At the r2SCAN level, orthorhombic In$_{2}$FeRuGa$_{2}$ (Amm2) (remark: doubtful: it includes the strain energy of another functional's geometry) shows an energy of mixing from InRuGa and InFeGa in the Cmcm structure of 22.93 meV/atom.